Formula; System; Method; Result
the reactant complex of the gas-phase ligand exchange InF3 + BCl3 → InClF2 + BCl2F; singlet; ωB97X-D3(BJ); "In-F distance (bond that the reaction breaks) 1.94 Å; In-F Mayer bond order (bond that the reaction breaks) 0.85; B-Cl distance (bond that the reaction breaks) 1.78 Å; B-Cl Mayer bond order (bond that the reaction breaks) 1.14; In-Cl distance (bond that the reaction forms) 2.69 Å; In-Cl Mayer bond order (bond that the reaction forms) 0.27"
product adduct in the gas-phase ligand-exchange reaction of InF₃ with SiH(CH₃)₃ to give InHF₂ and SiF(CH₃)₃; total electron spin 0; ωB97X-D3(BJ); "In-F distance (bond that the reaction breaks) 2.27 Å; In-F Mayer bond order (bond that the reaction breaks) 0.20; Si-H distance (bond that the reaction breaks) 4.75 Å; Si-H Mayer bond order (bond that the reaction breaks) 0.00; In-H distance (bond that the reaction forms) 1.68 Å; In-H Mayer bond order (bond that the reaction forms) 0.97"
reactant-side complex (gas-phase ligand exchange, InHF₂ + BH₃ → InH₂F + BH₂F); total electron spin 0; ωB97X-D3(BJ); "In-F distance (bond that the reaction breaks) 1.93 Å; In-F Mayer bond order (bond that the reaction breaks) 0.89; B-H distance (bond that the reaction breaks) 1.30 Å; B-H Mayer bond order (bond that the reaction breaks) 0.59; In-H distance (bond that the reaction forms) 1.94 Å; In-H Mayer bond order (bond that the reaction forms) 0.35"